| Compound | System | Method | Remark | Mean size of the quadrupole coupling C_Q of ¹¹⁵In (over all) [MHz] | Mean size of the quadrupole coupling C_Q of ¹¹⁵In (over the 4 bonded to 4 O) [MHz] | Mean size of the quadrupole coupling C_Q of ¹¹⁵In (over the 14 bonded to 5 O) [MHz] | Mean size of the quadrupole coupling C_Q of ¹¹⁵In (over the 6 bonded to 6 O) [MHz] |
|---|---|---|---|---|---|---|---|
| reduced-density amorphous InGaZnO$_4$ (ρ = 5.24 g cm⁻³) | 24 In atoms, defect-free, quenched sample 7 | LAK on r²SCAN geometries | such values missed their lab check, which had only other elements; a learned potential made the glass | 204 | 279 | 192 | 180 |